HISS predicts that Sb substituting for Nb in A15 Nb3Si (Pm-3n) (1 in 24) has a density of states N(E) averaged over approximately E_F ± 0.4 eV of 0.564 states/eV per atom.